1. GeSiO4 (#166): SCAN (remark: doubtful: it includes the strain energy of another functional's geometry) formation energy per atom -2.28 eV atom⁻¹
2. ScBAs2 (#38): PBEsol formation energy per atom -0.22 eV atom⁻¹
3. Cu2OS (#11): SCAN (remark: doubtful: it includes the strain energy of another functional's geometry) formation energy per atom -0.35 eV atom⁻¹
4. HfZrNO (#160): LAK (remark: doubtful: it includes the strain energy of another functional's geometry) formation energy per atom -2.11 eV atom⁻¹
5. Al2NP (#160): r2SCAN+D3(BJ)-ATM formation energy per atom -0.81 eV atom⁻¹
6. Sr2Co2O5 (#123), spin-polarized, FM: PBEsol formation energy per atom -2.08 eV atom⁻¹
7. MgLaLuO4 (I4mm): TPSS (remark: doubtful: it includes the strain energy of another functional's geometry) formation energy per atom -3.17 eV atom⁻¹
8. NiCuIn4 (#97): PBE (remark: doubtful: it includes the strain energy of another functional's geometry) formation energy per atom -0.05 eV atom⁻¹
9. CoNi2Cu2 (#160): PBEsol formation energy per atom 0.04 eV atom⁻¹
10. In2GaN2As (P3m1): PET-OMat-S (machine-learned potential) formation energy per atom 0.05 eV atom⁻¹
11. VWSe2Te2 (#156): PET-OMat-S (machine-learned potential) (remark: doubtful: it includes the strain energy of another functional's geometry) formation energy per atom -0.37 eV atom⁻¹
12. PbSnNb2O6 (#123): LAK (remark: doubtful: it includes the strain energy of another functional's geometry) formation energy per atom -2.17 eV atom⁻¹
13. TiSi (titanium monosilicide) (#194): MACE-MPA-0 (machine-learned potential) formation energy per atom -0.06 eV atom⁻¹ [measured: TiSi (Pnma): formation enthalpy = -164.6 kJ/mol (298 K)]
14. CoNiSbI (#156): PBEsol formation energy per atom 0.00 eV atom⁻¹
15. TiZr3O8 (I4/mmm): SevenNet-l3i5 (machine-learned potential) formation energy per atom -3.12 eV atom⁻¹
16. PbGe3 (P-4m2): WC formation energy per atom 0.18 eV atom⁻¹
17. cervantite (antimony(III,V) oxide): PBE formation energy per atom -1.09 eV atom⁻¹ [measured: formation enthalpy = -907.5 kJ/mol for Sb2O4 (cervantite, 298.15 K)]
18. SnGe (#186): PBE (remark: doubtful: it includes the strain energy of another functional's geometry) formation energy per atom 0.05 eV atom⁻¹
19. TaSi2C3 (#156): r2SCAN (remark: doubtful: it includes the strain energy of another functional's geometry) formation energy per atom -0.10 eV atom⁻¹
20. CoNiSn (#156): LDA (remark: doubtful: it includes the strain energy of another functional's geometry) formation energy per atom -0.07 eV atom⁻¹
21. CsNiCrF6 (#74): PBE+U formation energy per atom -2.89 eV atom⁻¹
22. ZrSn2GeO8 (#82): rSCAN (remark: doubtful: it includes the strain energy of another functional's geometry) formation energy per atom -2.24 eV atom⁻¹
23. fluorite-type iridium(IV) oxide: LDA (remark: doubtful: it includes the strain energy of another functional's geometry) formation energy per atom -0.77 eV atom⁻¹ [measured: IrO2 (P42/mnm): formation enthalpy = -240.2 kJ/mol]
24. GeScInTe4 (#67): PET-MAD-S 1.6 (machine-learned potential) formation energy per atom -0.57 eV atom⁻¹